First-principles data

Compound & System & Theory & Remark & ¹⁷O NMR quadrupolar coupling parameter C_Q [MHz] & η$_{Q}$ \\
\hline
underdense amorphous InGaZnO$_{4}$ of density 5.53 g/cm³ & O atom (bonded to 1 In, 1 Ga and 2 Zn at 1.84 to 2.29 Å), pristine structure from quench run 6 & DFT (r2SCAN) & such values missed their lab check; a learned potential made the glass & -3.06 & 0.11 \\